Relaxed structures from a DFT study of Al(C2H5)3 adsorbed on Al/Rh-terminated RhAl(110) precovered with 9.9 F per nm²

They can include metastable forms and reference structures, such as a clean host or a free molecule. Learned potentials proposed many of the starting structures, and made any amorphous part.

A slab (Al32F10Rh32), relaxed in rev-vdW-DF2 with the first 32 atoms held:
74
Lattice="10.3569 0 0 -3.4523 9.7646 0 0 0 30" pbc="T T F"
Rh 0.863 1.221 6
Al 3.452 1.221 6
Rh 6.042 1.221 6
Al 8.631 1.221 6
Al 0 3.662 6
Rh 2.589 3.662 6
Al 5.178 3.662 6
Rh 7.768 3.662 6
Rh -0.863 6.103 6
Al 1.726 6.103 6
Rh 4.315 6.103 6
Al 6.905 6.103 6
Al -1.726 8.544 6
Rh 0.863 8.544 6
Al 3.452 8.544 6
Rh 6.042 8.544 6
Al 0 0 8.114
Rh 2.589 0 8.114
Al 5.178 0 8.114
Rh 7.768 0 8.114
Rh -0.863 2.441 8.114
Al 1.726 2.441 8.114
Rh 4.315 2.441 8.114
Al 6.905 2.441 8.114
Al -1.726 4.882 8.114
Rh 0.863 4.882 8.114
Al 3.452 4.882 8.114
Rh 6.042 4.882 8.114
Rh -2.589 7.324 8.114
Al 0 7.324 8.114
Rh 2.589 7.324 8.114
Al 5.179 7.324 8.114
Rh 0.86 1.234 10.165
Al 3.463 1.23 10.23
Rh 6.027 1.197 10.208
Al 8.59 1.264 10.227
Al 5.216 3.634 10.21
Al -0.011 3.674 10.223
Rh 2.579 3.674 10.185
Rh 7.785 3.68 10.214
Rh -0.887 6.123 10.223
Al 1.708 6.122 10.22
Rh 4.3 6.108 10.185
Al 6.892 6.08 10.238
Al -1.721 8.536 10.198
Rh 0.846 8.549 10.211
Rh 6.027 8.537 10.151
Al 3.452 8.562 10.215
Rh 2.478 0.052 12.155
Rh -0.818 2.444 12.174
Rh 4.216 2.53 12.156
Rh 0.776 4.95 12.155
Rh 5.901 4.93 12.169
Rh 2.534 7.426 12.15
Rh 7.635 7.411 12.174
Rh 4.41 9.741 12.164
Al 10.354 0.001 12.313
Al 1.752 2.448 12.55
Al 3.378 4.947 12.476
Al -0.037 7.319 12.61
Al 5.162 7.32 12.558
Al 5.152 0.071 12.677
Al 8.528 4.844 12.726
F -1.235 6.397 13.794
F 0.384 8.659 13.817
F 8.063 1.502 13.943
F 0.909 2.37 14.049
F 5.518 3.375 14.024
F 2.539 4.777 13.975
F 4.29 7.289 14.048
F 5.674 0.878 14.203
F 7.933 3.995 14.219
Al 6.812 2.439 14.694
F 6.844 2.402 16.337
